ordered ZrS0.5Se1.5 [C2/m]
functional: BEEF-vdW
remark: doubtful: it includes the strain energy of another functional's geometry
energy of formation: -1.40 eV per atom

SrAgGa3 [I4mm]
functional: r2SCAN meta-GGA
energy of formation: -0.41 eV per atom